[r2SCAN+rVV10] SnF₄ surface with (001) orientation, reaction Sn* + 4 F* + THF(g) → Sn vacancy + SnF4(THF)(g) at a top Sn atom (originally bonded to 6 F), 1.65 nm^2 surface supercell (remark: not checked against measurements): overall reaction energy per atom removed = 3.36 eV
[r2SCAN+rVV10] Ti at the coincidence interface of Mo(110) with two sheets of graphene, substitutional solute, most open Mo site, 1.12 nm² of interface per solute atom, 16:22 commensurate surface cells, in-plane rotation 6.2°, graphene strained -0.1% and -2.6% (remark: not checked against measurements; an idealized interface, with no sites tried inside the graphene): dopant or impurity segregation energy, bulk Mo substitutional site as zero (negative if trapped) = -0.55 eV
[r2SCAN ΔSCF] amorphous Ga-Zn oxide (Ga:Zn = 2:1), O atom (of those within 4 Å) whose 1s level changes most at interstitial H (charge -1) (remark: not checked against measurements; a learned potential made the glass; without the cell's charged background, about 0.2 eV higher per unit of positive charge; some sites include a lasting rearrangement of the glass; most sites probably have a lower form): site-averaged oxygen 1s core-electron binding energy shift (ΔCEBE) for the 4 sites bonded to 1 gallium and 2 zinc atoms, relative to the oxygen mean in the defect-free film = -0.72 eV
[HSE06] monoclinic arsenic(III) selenide, Sc substitutional on As, site 4e (3 × Se, mean bond length 2.42 Å) (remark: less sure for a partly filled d or f shell): acceptor ionization energy (0/-) = 1.87 eV, (0/-) defect level below the bottom of the conduction band = 0.17 eV